Hf2CN (space group P4/mmm); WC; D(E) averaged from about 0.4 eV below to about 0.4 eV above EF 0.218 states/eV per atom
IrAuAg2 (space group Pmm2), neutral Ir vacancy, 32-atom cell; PBE; D(E) averaged from about 0.4 eV below to about 0.4 eV above EF 0.658 states/eV per atom